DFT results

When a GaSe-type GaTe monolayer on a polar α-In$_{2}$Se$_{3}$ monolayer (1×1 on 1×1 cells, the polar layer strained to fit, the polar layer's dipole towards GaSe-type GaTe, which lies on its fourfold side) is calculated with rev-vdW-DF2 with spin-orbit coupling (remark: not checked against measurements), the conduction band edge of GaSe-type GaTe relative to the vacuum below the polar layer is -5.427 eV.